rutile TiO₂ in #136, P in an interstitial position by r2SCAN, against HSE06's band edges => distance of the deepest charge transition level from the closer band edge 0.22 eV
TeSO₄ in #9, Cu atom occupying a Te lattice site by r2SCAN, against HSE06's band edges => distance of the deepest charge transition level from the closer band edge 1.31 eV
PrTaO₄ in #14, H in an interstitial position by r2SCAN+rVV10, against HSE06's band edges (remark: 4f levels left out) => distance of the deepest charge transition level from the closer band edge 0.97 eV, donor transition level below the conduction band minimum 0.97 eV, acceptor ionization energy ΔE_A from the valence band edge 4.17 eV, formation energy of H_i⁺ at the VBM -2.48 eV
ordered Ga₀.₇₅Al₀.₂₅P in #121, Ag atom occupying an Al lattice site by r2SCAN, against HSE06's band edges => distance of the deepest charge transition level from the closer band edge 1.00 eV
Cu2HgIn2S5 in Cm, Si on Cu's site by r2SCAN, against HSE06's band edges => distance of the deepest charge transition level from the closer band edge 0.15 eV
RhI₃ in #12, H in an interstitial position by r2SCAN+rVV10, against HSE06's band edges => distance of the deepest charge transition level from the closer band edge 0.90 eV, donor transition level below the conduction band minimum 1.00 eV, acceptor ionization energy ΔE_A from the valence band edge 1.01 eV, formation energy of H_i⁺ at the VBM 0.91 eV
Ir₃Si₅ in #14, Ga in an interstitial position by r2SCAN, against HSE06's band edges => distance of the deepest charge transition level from the closer band edge 0.62 eV
Bi₃O₂S₃ in #139, H in an interstitial position by a hydrogen-like model (on r2SCAN+rVV10's band mass) (remark: a hydrogen-like estimate) => distance of the deepest charge transition level from the closer band edge 0.00 eV, donor transition level below the conduction band minimum 0.00 eV
CsDy₅S₈ in #12, antisite Dy on the Cs sublattice by r2SCAN+rVV10, against HSE06's band edges (remark: 4f levels left out) => distance of the deepest charge transition level from the closer band edge 0.90 eV
Zn₃BeS₄ in #160, P atom occupying a S lattice site by r2SCAN, against HSE06's band edges => distance of the deepest charge transition level from the closer band edge 1.12 eV, ionisation energy E_A of the phosphorus acceptor measured from the valence-band edge 1.12 eV
ordered Mg₀.₂₅Cd₀.₇₅Te in #38, Sb atom occupying a Te lattice site by r2SCAN+rVV10, against HSE06's band edges => distance of the deepest charge transition level from the closer band edge 0.62 eV, acceptor ionization energy ΔE_A from the valence band edge 0.62 eV, classical carrier capture barrier ΔE_b 0.80 eV, photon energy at the acceptor emission maximum 0.99 eV
As4S4 in C2/c, interstitial H by r2SCAN+rVV10, against HSE06's band edges => distance of the deepest charge transition level from the closer band edge 1.18 eV, donor transition level below the conduction band minimum 1.30 eV, acceptor ionization energy ΔE_A from the valence band edge 1.18 eV, formation energy of H_i⁺ at the VBM 0.53 eV
MgSnAsP in #24, H in an interstitial position by r2SCAN+rVV10, against HSE06's band edges => distance of the deepest charge transition level from the closer band edge 0.47 eV, donor transition level below the conduction band minimum 0.47 eV, acceptor ionization energy ΔE_A from the valence band edge 1.24 eV, formation energy of H_i⁺ at the VBM 0.45 eV
Cd4Se3S in Pmn21, interstitial Zn by r2SCAN, against HSE06's band edges => distance of the deepest charge transition level from the closer band edge 0.24 eV
stannite Cu₂ZnSiTe₄, H in an interstitial position by r2SCAN+rVV10, against HSE06's band edges => distance of the deepest charge transition level from the closer band edge 0.29 eV, donor transition level below the conduction band minimum 0.74 eV, acceptor ionization energy ΔE_A from the valence band edge 0.29 eV, formation energy of H_i⁺ at the VBM 1.50 eV
Cu₂P₇ in #12, Si atom occupying a P lattice site by a hydrogen-like model (on r2SCAN's band mass) (remark: a hydrogen-like estimate) => distance of the deepest charge transition level from the closer band edge 0.04 eV, acceptor transition level of the dopant relative to the valence-band maximum 0.04 eV